[r2SCAN meta-GGA] interstitial Mo in a-Si:H with 10 at.% H, charge state q = +1, lowest-energy site per supercell, averaged over supercells (remark: a learned potential made the glass; charge or spin leaves the guest in some cells): net spin magnetization = 1 Bohr magnetons
[rev-vdW-DF2] solid Zr(mmp)2(OtBu)2, molecular crystal, space group P212121, 4 formula units per primitive cell, an ordered model of a disordered crystal: average Zr-O bond distance = 2.146 Å, smallest intermolecular H–H separation = 2.21 Å, intermolecular d_min(C···H) = 2.82 Å, intermolecular d_min(O···H) = 2.65 Å